Calculated properties

With LDA, we obtain for Cu₂HgO₄ (No. 141) (remark: doubtful: the gap is so narrow that the bands may be inverted) a directionally averaged hole effective mass (harmonic mean) of 1.351 m₀.
With PBE, we obtain for corundum-type In₂O₃ ((101̄0) plane strained biaxially by -1%) a ΔE vs. the undeformed cell of 2.031 meV per atom and a half-trace of the in-plane stress tensor (compression negative) of -2.236 GPa.
Calculations on Ba₂TiNbS₆ (No. 164) with PBEsol yield an average volume per atom of 22.4 Å³ per atom.
With HSEsol, we obtain for a sheet of ZrSSe (on the lattice of PtSSe) a calculated E_g (direct) of 1.922 eV.
Calculations on RbLi₇Co₂O₆ (No. 12) with PBE+U yield a ΔE_f of -1.82 eV atom⁻¹.
With PBE, we obtain for Co₄NiGe₁₀ (No. 139) (constrained to the Co₄NiSi₁₀ lattice) a DOS near E_F (about ±0.4 eV) of 0.310 states/eV per atom.
Calculations on Al₂AsSb (No. 156) with LDA yield a compression modulus of 64 GPa.
With PBE, we obtain for HfW3S4O4 (Cmmm) (+1.5% biaxial strain in the (001) plane, other dimensions held) a mean nearest-neighbour distance of 2.192 Å, a smallest first-neighbour distance of sulfur of 2.415 Å and a longest S–X distance (X = first-shell neighbor) of 2.491 Å.
With PBE, we obtain for BaSrTi₂O₆ (No. 38) ((001) plane strained biaxially by +3%) a length of lattice vector a of 4.075 Å, a lattice parameter b of 8.152 Å, a unit cell dimension c of 7.929 Å, a volumetric mass density of 5.254 g cm⁻³, a mean nearest-neighbour distance of 2.113 Å and a smallest first-neighbour distance of barium of 2.812 Å.
Calculations on Cs₂SrPbCl₆ (No. 123) with PBE yield a ΔE_f of -1.94 eV atom⁻¹.
Calculations on ZnS (No. 156) (-3.6% [0001] uniaxial strain) with PBEsol yield a length of lattice vector a of 3.823 Å, a unit cell dimension c of 29.83 Å, a volumetric mass density of 4.284 g cm⁻³, a mean nearest-neighbour distance of 2.293 Å, a smallest first-neighbour distance of zinc of 2.291 Å and a longest Zn–X distance (X = first-shell neighbor) of 2.315 Å. In experiments on unstrained ZnS (wurtzite, P63mc), the density is 4088 kg/m³, or 4.088 g/cm³ (298 K).
With SevenNet-l3i5 (machine-learned potential), we obtain for MgZn₄O₅ (No. 166) a ΔE_f of -1.58 eV atom⁻¹.